Formula; Symmetry; Functional; Cohesive energy from auxiliary-field quantum Monte Carlo [eV/atom]; Relative correlation contribution to the cohesive energy [%]
ordered Mg0.5Zn0.5S; P-4m2; AFQMC on cohesion (with the RPA's size correction); 3.56; 31
ZnIn2SnO6; R3; AFQMC on cohesion (with the RPA's size correction); 4.47; 45
CuBSeS; Cc; AFQMC on cohesion (with the RPA's size correction); 4.19; 45
CdCu2Br4; I-42m; AFQMC on cohesion (with the RPA's size correction); 2.71; 40.2
Ca2NI; P63/mmc; AFQMC on cohesion (with the RPA's size correction); 3.843; 43
CuAgS; Cmcm; AFQMC on cohesion (with the RPA's size correction); 3.32; 56
ordered Sr0.75Ca0.25S; Cmmm; AFQMC on cohesion (with the RPA's size correction); 4.832; 27
Ca2NBr; R-3m; AFQMC on cohesion (with the RPA's size correction); 4.052; 39
SnIn2ZnP4; I-42m; AFQMC on cohesion (with the RPA's size correction); 3.302; 50
Ga2ZnSiAs4; I-42m; AFQMC on cohesion (with the RPA's size correction); 3.325; 50
CdMg5O6; C2/m; AFQMC on cohesion (with the RPA's size correction); 4.807; 33
SrBe2N2; I4/mcm; AFQMC on cohesion (with the RPA's size correction); 4.91; 34
ordered Ge0.5Si0.5O2; C2221; AFQMC on cohesion (with the RPA's size correction); 5.709; 34
Sn3SrS4; Pm; AFQMC on cohesion (with the RPA's size correction); 3.98; 46
Al2Te2Se; Imm2; AFQMC on cohesion (with the RPA's size correction); 3.626; 40
Ca3P2; P-3m1; AFQMC on cohesion (with the RPA's size correction); 3.72; 37